Simulation summary

| Crystal | Case | Theory | Remark | Core-level V 2p3/2 binding energy (from the vacuum level of the adsorbate-free surface, calibrated to one measured line) [eV] |
|---|---|---|---|---|
| OH-terminated α-cristobalite SiO2(101) bearing 4.9 single Si–OH groups per square nanometer | V atom (in Cl3HOV; bonded to O and 3 Cl, and to O of the surface) of the adsorbed product of the step O-H* + VOCl3 → O-VCl3(OH)*, surface coverage 0.61 nm⁻² | PBEsol ΔSCF on r2SCAN+rVV10 geometries | its lab check passed, but had no case like this; its calibration, in a metal, may not carry over; the product may have lower forms; less sure, as electrons probably drifted into a level that the hole pulls down; less sure for a transition metal in a compound | 523.29 |